DFT results

r2SCAN+rVV10 predicts that a surface Hf atom (bonded to 6 O, and to N of the adsorbate; 1.7 Å below the adsorbate-free surface's top heavy atom; one of 2 alike) beside intact adsorbed Hf(NMe2)4 on surface-hydroxylated m-HfO2(-111) (2.3 OH_t and 2.3 OH_br per nm²) (adsorbate coverage of 0.76 per nm²) (remark: at best metastable, as a reacted form is lower) has a smallest bonded Hf–O distance of 2.11 Å, a d_max(Hf–O) of 2.27 Å and a distance from surface Hf to the bonded N atom of the adsorbate of 2.35 Å. r2SCAN+rVV10 predicts that a Hf atom (in C8H21HfO4; bonded to 4 O, and to 2 O of the surface) of reacted Hf(OEt)4 (turned into C8H21HfO4 (with H from the slab, on O)) on α-cristobalite SiO2(101) with 4.9 single silanols per nm² (coverage 0.61 per nm²) (remark: other products may be lower) has a smallest bonded Hf–O distance of 1.92 Å, a d_max(Hf–O) of 2.27 Å, a shortest adsorbate–surface Hf–O distance of 2.06 Å, a longest Hf–O(surf) bond length of 2.47 Å and a height along the surface normal, measured from the adsorbate-free slab's topmost heavy atom of 1.4 Å.